{"compound": "substrate-free ZrO2 film 6 cation layers thick, cut parallel to the (001) plane of the tetragonal P42/nmc crystal", "system": "indexing cell 3.6 Å × 3.6 Å × 5.2 Å, HCl uptake of 1 per 26 Å² per side", "method": "LDA on r2SCAN+rVV10 geometries", "remark": "not checked against measurements; the film left that phase as it relaxed, and what it became depends on the search; the bare film is only metastable", "E_ads per HCl on the clean slab (negative if exothermic) [eV]": -2.300}
{"compound": "a free-standing (110) film of 6 cation layers cut from tetragonal (P42/nmc) HfO2", "system": "indexed on a 3.6 × 3.6 × 5.2 Å cell, with 1 NH3 taken up on each face per 26 Å² cell", "method": "HSE06 on r2SCAN+rVV10 geometries", "remark": "not checked against measurements; it may have no barrier to the lower form; the bare film was held to its symmetry; only metastable", "E_ads per NH3 on the clean slab (negative if exothermic) [eV]": -1.061}